We ran HSE06 on r2SCAN geometries on an O atom (bonded to 1 In, 1 Ga and 1 Zn; 3.30 Å from the defect) at interstitial H (charge -1; as H on metal; nearest metals In at 1.8 Å, Ga at 2.7 Å, Zn at 2.8 Å, Ga at 3.1 Å and In at 3.3 Å) in low-density a-InGaZnO$_{4}$ (ρ = 4.75 g/cm³) (remark: such values missed their lab check; a learned potential made the glass; usually not the lowest form at this charge) and found that its ¹⁷O QCC (C_Q) is 5.53 MHz.